Calculated properties

With MACE-MPA-0 (machine-learned potential), we obtain for Zr₂Fe in I4/mcm a highest Gamma-point phonon wavenumber of the calculated cell of 233.9 cm-1.
With DFT-LDA, we obtain for PbP in P-3m1 an average DOS within approximately ±0.2 eV of the Fermi level of 0.573 states/eV per atom and an average electron speed at the Fermi level of 7.313 10⁵ m/s.
With GFN1-xTB (tight binding), we obtain for Sn₃Ge₄C in P3m1 (uniaxially strained by +2% along [0001]) (remark: without LO-TO splitting) a top zone-centre optical mode of 665 cm-1.
With HSE06 hybrid DFT, we obtain for BaLuO6I in P312 (+1% biaxial strain in the (0001) plane) a unit-cell parameter a of 5.607 angstrom, a c-axis lattice parameter of 5.525 angstrom, a calculated density of 5.908 g/cc, a ⟨dNN⟩ of 2.015 angstrom, a d_min(O–first shell) of 1.881 angstrom and a maximum first-shell bond length around oxygen of 1.881 angstrom.
With HSE06+D3, we obtain for ordered SiSe₀.₅S₁.₅ in P2₁ a highest Gamma-point phonon wavenumber of the calculated cell of 609.1 cm-1 and a formation energy referenced to the P21/c phases of SiS₂ and SiSe₂ of 4.257 meV/atom.
With PET-OMat-S+D3(BJ) (machine-learned potential), we obtain for ordered Ga₀.₂₅Al₀.₇₅As in P-43m (+3% biaxial (001) strain at constant perpendicular cell length) an elastic strain energy of 19.32 meV/atom and an average in-plane stress (σxx + σyy)/2 (tensile > 0) of 4.255 GPa.
Calculations on CsPSSe₂ in Immm (under uniaxial strain of +1.6% in the [100] direction, other dimensions fixed) with HSE06 hybrid DFT yield a calculated minimum vertical band gap of 2.463 eV, an elastic strain energy of 0.505 meV/atom and a uniaxial stress (+ tensile, − compressive) of 0.273 GPa.
Calculations on Na₄Be₄As₃P in Imm2 with PET-MAD-S 1.6+D3(BJ) (machine-learned potential) yield an isotropic shear modulus μ (Hill approximation) of 40.04 GPa, a Hill Young's modulus EH of 94.15 GPa, a highest Gamma-point phonon wavenumber of the calculated cell of 655.3 cm-1, a formation energy referenced to the P63/mmc phases of NaBeP and NaBeAs of 3.424 meV/atom, a ν_VRH of 0.176 and an aggregate compressional wave velocity VP of 5.822 km/s.
Calculations on Si₄GeC₃ in P-43m ((001) in-plane biaxial strain of -1.6%) with optB88-vdW yield an average volume per atom of 12.6 Å3/atom.
Calculations on YAgNiGe2 in I-4m2 with PET-OMat-S (machine-learned potential) yield an average volume per atom of 18.0 Å3/atom.
With MACE-MPA-0+D3(BJ) (machine-learned potential), we obtain for HgMgZnS₂Se in Pm an average volume per atom of 23.6 Å3/atom.
With r2SCAN meta-GGA, we obtain for ScAgZnAl in F-43m a formation energy per atom of -0.35 eV atom⁻¹.
Calculations on LuIn₃C₆N₁₂ in R3 with PET-MAD-S 1.6 (machine-learned potential) yield a transverse sound velocity vt of the polycrystalline aggregate of 2.657 km/s and an elastic-constant Debye temperature TD of 365.3 K.
With r2SCAN meta-GGA, we obtain for FeCuN in P4/nmm (remark: doubtful) a lowest zone-center optical phonon frequency (negative if imaginary) of 82.66 cm-1.
With HSEsol, we obtain for Ti4N3 in Cmmm (-0.75% uniaxial strain along [010]) an average DOS within approximately ±0.2 eV of the Fermi level of 0.379 states/eV per atom, an elastic strain energy of 0.680 meV/atom and a uniaxial stress (+ tensile, − compressive) of -2.535 GPa.
Calculations on Zn2AgGa in P4/mmm with PET-OMat-S (machine-learned potential) (remark: without LO-TO splitting) yield a top zone-centre optical mode of 152 cm-1.